heavily doped InP (F-43m) with 1.56% substitution of In by Al ([Al] = 3.1×10²⁰ cm⁻³), periodic array of neutral dopants, at the undoped r2SCAN+rVV10 lattice, no spin-orbit coupling | r2SCAN (remark: not checked against measurements) | valence-band shift ΔEv relative to the undoped crystal, aligned at the host cores -0.010 eV | unfolded spectral weight of the valence band maximum 99 % | VBM weight on Al 0.1 % | dopant-induced CB edge shift (host-core reference) 0.004 eV | Bloch spectral weight of the CB edge 100 % | aluminum character of the conduction band edge 0.4 %
GaN (hexagonal, P63mc) with 2.78% Y occupancy on the Ga site (1.2×10²¹ cm⁻³), periodic array of neutral dopants, at the undoped r2SCAN lattice, no spin-orbit coupling | HSE06 on r2SCAN geometries (remark: not checked against measurements) | valence-band shift ΔEv relative to the undoped crystal, aligned at the host cores -0.048 eV | unfolded spectral weight of the valence band maximum 97 % | VBM weight on Y 1.0 % | dopant-induced CB edge shift (host-core reference) 0.038 eV | Bloch spectral weight of the CB edge 97 % | yttrium character of the conduction band edge 1.1 %
R3m InGaZnO₄ with 25% of the Ga atoms replaced by Pb (3.1×10²¹ cm⁻³), crystal with Ga and Zn in separate layers, periodic array of neutral dopants, at the undoped r2SCAN lattice, no spin-orbit coupling | r2SCAN (remark: not checked against measurements; its carriers are neither clearly free nor bound) | valence-band shift ΔEv relative to the undoped crystal, aligned at the host cores -0.014 eV | unfolded spectral weight of the valence band maximum 92 % | VBM weight on Pb 0.2 %
GaP (F-43m) with S on 6.25% of the P sites (1.5×10²¹ cm⁻³), periodic array of neutral dopants, at the undoped r2SCAN lattice, no spin-orbit coupling | HSE06 on r2SCAN geometries (remark: not checked against measurements) | valence-band shift ΔEv relative to the undoped crystal, aligned at the host cores -0.134 eV | unfolded spectral weight of the valence band maximum 96 % | VBM weight on S 2.5 % | dopant-induced CB edge shift (host-core reference) -0.152 eV | Bloch spectral weight of the CB edge 80 % | sulfur character of the conduction band edge 6.2 %
F-substituted 2H-MoTe₂ (P63/mmc, 2.08% of Te replaced, N_F = 5.4×10²⁰ cm⁻³), bulk layered crystal, periodic array of neutral dopants, at the undoped r2SCAN+rVV10 lattice, site symmetry m, no spin-orbit coupling | TASK on r2SCAN+rVV10 geometries (remark: not checked against measurements; another form is close in energy, and other methods may prefer it) | valence-band shift ΔEv relative to the undoped crystal, aligned at the host cores 0.000 eV | unfolded spectral weight of the valence band maximum 97 % | VBM weight on F 0.2 % | spin splitting at the top of the valence band (E_minority − E_majority) 0.020 eV
Si (Fd-3m) with Se on 1.56% of the Si sites (7.7×10²⁰ cm⁻³), periodic array of neutral dopants, at the undoped r2SCAN lattice, no spin-orbit coupling | TASK on r2SCAN geometries (remark: not checked against measurements; its carriers are neither clearly free nor bound) | valence-band shift ΔEv relative to the undoped crystal, aligned at the host cores -0.102 eV | unfolded spectral weight of the valence band maximum 97 % | VBM weight on Se 2.0 %
H_O-doped cubic SrTiO₃ (Pm-3m) at 4.17% O-site occupancy (2.1×10^21 cm^-3), periodic array of neutral dopants, at the undoped r2SCAN lattice, no spin-orbit coupling | r2SCAN (remark: not checked against measurements) | valence-band shift ΔEv relative to the undoped crystal, aligned at the host cores -0.099 eV | unfolded spectral weight of the valence band maximum 79 % | VBM weight on H 0.0 % | dopant-induced CB edge shift (host-core reference) 0.162 eV | Bloch spectral weight of the CB edge 99 % | hydrogen character of the conduction band edge 0.0 %
R3m InGaZnO₄ with 11.1% of the Ga atoms replaced by Se (1.4×10²¹ cm⁻³), crystal with Ga and Zn in separate layers, periodic array of neutral dopants, at the undoped r2SCAN lattice, site symmetry m, no spin-orbit coupling | r2SCAN (remark: not checked against measurements; another form is close in energy, and other methods may prefer it) | valence-band shift ΔEv relative to the undoped crystal, aligned at the host cores -0.011 eV | unfolded spectral weight of the valence band maximum 67 % | VBM weight on Se 1.0 % | spin splitting at the top of the valence band (E_minority − E_majority) 0.006 eV | dopant-induced CB edge shift (host-core reference) 0.384 eV | Bloch spectral weight of the CB edge 76 %
Br-substituted 2H-MoTe₂ (P63/mmc, 1% of Te replaced, N_Br = 2.6×10²⁰ cm⁻³), bulk layered crystal, periodic array of neutral dopants, at the undoped r2SCAN+rVV10 lattice, site symmetry m, no spin-orbit coupling | LAK on r2SCAN+rVV10 geometries (remark: not checked against measurements; another form is close in energy, and other methods may prefer it) | valence-band shift ΔEv relative to the undoped crystal, aligned at the host cores -0.011 eV | unfolded spectral weight of the valence band maximum 98 % | VBM weight on Br 0.1 % | spin splitting at the top of the valence band (E_minority − E_majority) 0.012 eV | dopant-induced CB edge shift (host-core reference) -0.002 eV | Bloch spectral weight of the CB edge 94 %
BAs (F-43m) with 3.12% of the As atoms replaced by S (1.1×10²¹ cm⁻³), periodic array of neutral dopants, at the undoped r2SCAN lattice, no spin-orbit coupling | TASK on r2SCAN geometries (remark: not checked against measurements) | valence-band shift ΔEv relative to the undoped crystal, aligned at the host cores -0.095 eV | unfolded spectral weight of the valence band maximum 98 % | VBM weight on S 1.2 % | dopant-induced CB edge shift (host-core reference) -0.124 eV | Bloch spectral weight of the CB edge 96 % | sulfur character of the conduction band edge 6.2 %
ZnTe (F-43m) with Na on 1.56% of the Zn sites (2.8×10²⁰ cm⁻³), periodic array of neutral dopants, at the undoped r2SCAN+rVV10 lattice, no spin-orbit coupling | TASK on r2SCAN geometries (remark: not checked against measurements) | valence-band shift ΔEv relative to the undoped crystal, aligned at the host cores 0.047 eV | unfolded spectral weight of the valence band maximum 93 % | VBM weight on Na 0.1 % | dopant-induced CB edge shift (host-core reference) 0.028 eV | Bloch spectral weight of the CB edge 95 % | sodium character of the conduction band edge 0.0 %
heavily doped InP (F-43m) with 3.12% substitution of P by Sb ([Sb] = 6.1×10²⁰ cm⁻³), periodic array of neutral dopants, at the undoped r2SCAN+rVV10 lattice, no spin-orbit coupling | r2SCAN (remark: not checked against measurements) | valence-band shift ΔEv relative to the undoped crystal, aligned at the host cores 0.065 eV | unfolded spectral weight of the valence band maximum 95 % | VBM weight on Sb 7.9 % | dopant-induced CB edge shift (host-core reference) 0.031 eV | Bloch spectral weight of the CB edge 97 % | antimony character of the conduction band edge 0.8 %
W_Ti-doped TiO₂ anatase (I41/amd) at 3.12% Ti-site occupancy (9.1×10^20 cm^-3), periodic array of neutral dopants, at the undoped r2SCAN lattice, no spin-orbit coupling | TASK on r2SCAN geometries (remark: not checked against measurements) | valence-band shift ΔEv relative to the undoped crystal, aligned at the host cores -0.092 eV | unfolded spectral weight of the valence band maximum 98 % | VBM weight on W 0.1 % | spin splitting at the top of the valence band (E_minority − E_majority) -0.001 eV | dopant-induced CB edge shift (host-core reference) -0.001 eV | Bloch spectral weight of the CB edge 91 %
GaN (hexagonal, P63mc) with 2.78% Zr occupancy on the Ga site (1.2×10²¹ cm⁻³), periodic array of neutral dopants, at the undoped r2SCAN lattice, no spin-orbit coupling | TASK on r2SCAN geometries (remark: not checked against measurements) | valence-band shift ΔEv relative to the undoped crystal, aligned at the host cores -0.076 eV | unfolded spectral weight of the valence band maximum 92 % | VBM weight on Zr 0.3 % | dopant-induced CB edge shift (host-core reference) -0.030 eV | Bloch spectral weight of the CB edge 97 % | zirconium character of the conduction band edge 0.5 %
Cl_S-doped cubic ZnS (F-43m) at 6.25% S-site occupancy (1.6×10^21 cm^-3), periodic array of neutral dopants, at the undoped r2SCAN lattice, no spin-orbit coupling | HSE06 on r2SCAN geometries (remark: not checked against measurements) | valence-band shift ΔEv relative to the undoped crystal, aligned at the host cores -0.129 eV | unfolded spectral weight of the valence band maximum 94 % | VBM weight on Cl 1.4 % | dopant-induced CB edge shift (host-core reference) -0.288 eV | Bloch spectral weight of the CB edge 99 % | chlorine character of the conduction band edge 2.9 %
Zn₂SnO₄ (P₄₁₂₂) doped with Hf on 6.25% of the Sn sites (7.7×10²⁰ cm⁻³), periodic array of neutral dopants, at the undoped r2SCAN lattice, no spin-orbit coupling | TASK on r2SCAN geometries (remark: not checked against measurements) | valence-band shift ΔEv relative to the undoped crystal, aligned at the host cores -0.005 eV | unfolded spectral weight of the valence band maximum 100 % | VBM weight on Hf 0.1 % | dopant-induced CB edge shift (host-core reference) 0.078 eV | Bloch spectral weight of the CB edge 98 % | hafnium character of the conduction band edge 0.4 %